First-principles data

According to ωB97M-V//ωB97X-D3(BJ), the capture of a free electron by vapor-phase NbO(NH2) with dissociation to NbO⁻ + NH2 (remark: not checked against measurements) has a reaction threshold energy from thermochemistry at 0 K of 2.51 eV.

According to ωB97M-V//ωB97X-D3(BJ), the gas-phase reaction e + SiCl2I2 → SiCl2I + I⁺ + 2e (remark: not checked against measurements) has a reaction threshold energy from thermochemistry at 0 K of 13.29 eV.

According to B2GP-PLYP-D3(BJ)//ωB97X-D3(BJ), the gas-phase ion-pair formation e⁻ + GeMe3(CH2Ph) → GeMe2(CH2Ph)⁺ + CH3⁻ + e⁻ (remark: not checked against measurements) has a reaction threshold energy from thermochemistry at 0 K of 9.36 eV.

At the ωB97M-V//ωB97X-D3(BJ) level, the gas-phase dissociative electron attachment e⁻ + GaMe3 → GaMe2 + CH3⁻ (remark: not checked against measurements) shows a reaction threshold energy from thermochemistry at 0 K of 3.18 eV.

According to B2GP-PLYP-D3(BJ)//ωB97X-D3(BJ), the gas-phase reaction e + HfOCl → HfCl + O⁺ + 2e (remark: not checked against measurements; spin-contaminated) has a reaction threshold energy from thermochemistry at 0 K of 21.31 eV.

According to r2SCAN-D4//ωB97X-D3(BJ), the gas-phase dissociative ionization e⁻ + BH3(py) → BH3 + pyridine⁺ + 2 e⁻ (py: pyridine) (remark: not checked against measurements) has a reaction threshold energy from thermochemistry at 0 K of 10.30 eV.

At the PBE0-D3(BJ)//ωB97X-D3(BJ) level, dissociative electron attachment to gas-phase BCl2(NCO) forming NCO⁻ and BCl2 (remark: not checked against measurements) shows a reaction threshold energy from thermochemistry at 0 K of 2.21 eV.

At the CCSD(T)//ωB97X-D3(BJ) level, the capture of a free electron by vapor-phase VO(NH2)3 with dissociation to VO(NH2)2⁻ + NH2 (remark: not checked against measurements; some of this molecule's thresholds have a large triples correction) shows a reaction threshold energy from thermochemistry at 0 K of 2.60 eV.

At the B2GP-PLYP-D3(BJ)//ωB97X-D3(BJ) level, the gas-phase reaction e + CoF3 → CoF2 + F⁺ + 2e (remark: not checked against measurements) shows a reaction threshold energy from thermochemistry at 0 K of 20.14 eV.

According to r2SCAN-D4//ωB97X-D3(BJ), the gas-phase ion-pair formation e⁻ + GeH(NMe2)2 → GeH(NMe2)⁺ + NMe2⁻ + e⁻ (remark: not checked against measurements) has a reaction threshold energy from thermochemistry at 0 K of 9.04 eV.

At the PBE0-D3(BJ)//ωB97X-D3(BJ) level, the gas-phase dissociative electron attachment e⁻ + Si3Cl8 → SiCl3SiClSiCl3 + Cl⁻ (parent molecule: octachlorotrisilane) (remark: not checked against measurements) shows a reaction threshold energy from thermochemistry at 0 K of 0.86 eV.

At the CCSD(T)//ωB97X-D3(BJ) level, ion-pair production in the gas phase (e + Mo(CO)(PH3) → PH3⁺ + Mo(CO)⁻ + e) (remark: not checked against measurements; some of this molecule's thresholds have a large triples correction; a ground state's spin is unsure; the neutral has a lower form) shows a reaction threshold energy from thermochemistry at 0 K of 9.95 eV.

According to CCSD(T)//ωB97X-D3(BJ), the OH⁻ + Mg DEA channel of gaseous Mg(OH) (remark: not checked against measurements) has a reaction threshold energy from thermochemistry at 0 K of 1.33 eV.

At the ωB97M-V//ωB97X-D3(BJ) level, Rh(OH)2⁻ formation by electron attachment to gas-phase RhO(OH)2 with loss of a neutral oxygen atom (remark: not checked against measurements; unsure, as CCSD(T) disagrees) shows a reaction threshold energy from thermochemistry at 0 K of 1.55 eV.

At the PBE0-D3(BJ)//ωB97X-D3(BJ) level, electron-impact ion-pair formation from gas-phase SiCl3Br giving SiCl2Br⁺ and Cl⁻ (remark: not checked against measurements) shows a reaction threshold energy from thermochemistry at 0 K of 8.83 eV.

According to PBE0-D3(BJ)//ωB97X-D3(BJ), the gas-phase dissociative ionization e⁻ + SiH(NsBu2) → Si(NsBu2) + H⁺ + 2 e⁻ (remark: not checked against measurements) has a reaction threshold energy from thermochemistry at 0 K of 16.71 eV.